First-principles data

[DFT-PBEsol] Cu2Pt2Co in R-3m, (10-11) facet, film thickness 9.2 Å: net magnetization = 0.47 μ_B/atom
[r²SCAN+rVV10] FeN2 in Pnnm, (010) surface, 9.1 Å film: net magnetization = 0.60 μ_B/atom
[SOGGA] MnTa2S6 in C2/m, sheet, 2 layers: net magnetization = 0.13 μ_B/atom
[DFT-PBEsol] FeRhCo2 in I-4m2, (100) surface, 5.4 Å film: net magnetization = 1.85 μ_B/atom
[DFT-r2SCAN] Ti2Co6B in Fm-3m (remark: doubtful): net magnetization = 0.32 μ_B/atom
[HISS] MoYO3 in Pnma, (100) facet, film thickness 11.8 Å (remark: not the ground state): net magnetization = 0.60 μ_B/atom
[r²SCAN+rVV10] Co2B in I4/mmm: net magnetization = 0.69 μ_B/atom [experiment: Co2B (I4/mcm): saturation moment per atom 0.507 μB (printed per 3d atom)]
[DFT-r2SCAN] Mn5Nb4Zr in P4/mmm, (101) facet, film thickness 6.0 Å: net magnetization = 0.81 μ_B/atom
[DFT-HSE06] Ni3Sr2, (100) thin film, approximately 8 Å thick, with Ba on the outermost Sr sites: net magnetization = 0.23 μ_B/atom
[DFT-PBEsol] HgMnTe2 in R-3m, (11-20) facet, film thickness 7.6 Å: net magnetization = 0.76 μ_B/atom
[HISS] NiFe2Mn in R-3m, (11-20) facet, film thickness 4.9 Å: net magnetization = 2.37 μ_B/atom
[WC] CuV2O6 in P-1, (110) surface, 6.4 Å film: net magnetization = 0.11 μ_B/atom
[MS1] UAs in Pm-3m, (110) facet, film thickness 14.6 Å: net magnetization = 1.43 μ_B/atom
[PBEsol+SOC] Ni2PdPtFe2 in P4/mmm, (101) facet, film thickness 5.1 Å: net magnetization = 1.34 μ_B/atom
[HSE03] MnKCl3 in P4/mbm, (100) facet, film thickness 3.4 Å (remark: not the ground state): net magnetization = 1.00 μ_B/atom
[DFT-r2SCAN] NbCrCN in R3m, (11-20) facet, film thickness 4.6 Å: net magnetization = 0.72 μ_B/atom
[HISS] Bi2RuNaO6 in P2_1/c (remark: not the ground state): net magnetization = 0.30 μ_B/atom
[r²SCAN+D3(BJ)] MoVS2Se2 in Cm: net magnetization = 0.15 μ_B/atom
[DFT-PBEsol] UAsS in P4/nmm, (100) surface, 9.5 Å film: net magnetization = 0.75 μ_B/atom
[DFT-PBEsol] SnCo2Mn4Si in P-4m2 (remark: doubtful): net magnetization = 0.75 μ_B/atom
[DFT-r2SCAN] NiCo2Rh in I4/mmm: net magnetization = 1.42 μ_B/atom
[DFT-HSE06] PtCoO3 in Cmmm: net magnetization = 0.40 μ_B/atom
[HSEsol] MnCrY2O6 in P2_1/c, (010) facet, film thickness 5.6 Å (remark: not the ground state): net magnetization = 0.70 μ_B/atom
[DFT-HSE06] Ba2RuO2Se2 in C2/m, (010) surface, 8.0 Å film: net magnetization = 0.29 μ_B/atom
[DFT-PBEsol] Ni5Co6Fe in Immm, (001) facet, film thickness 5.2 Å: net magnetization = 1.39 μ_B/atom
[DFT-r2SCAN] Mn2La2O3Se2 in I4/mmm, (100) facet, film thickness 6.0 Å (remark: not the ground state): net magnetization = 1.10 μ_B/atom
[DFT-r2SCAN] SnCo5Fe3Ta3 in Cm: net magnetization = 0.98 μ_B/atom
[rVV10] DySBr in Pmmn, sheet, 1 layer: net magnetization = 1.67 μ_B/atom
[r²SCAN+SOC] AuUCsSe3 in Cmcm: net magnetization = 0.32 μ_B/atom
[DFT-r2SCAN] MnWTa2 in Fm-3m, (110) facet, film thickness 11.1 Å: net magnetization = 0.36 μ_B/atom
[DFT-PBEsol] Al4Co5Ti in P4/mmm, (101) facet, film thickness 5.6 Å: net magnetization = 0.24 μ_B/atom
[AM05] Al6Ni3PtCo2 in P2/m, (100) facet, film thickness 6.1 Å: net magnetization = 0.00 μ_B/atom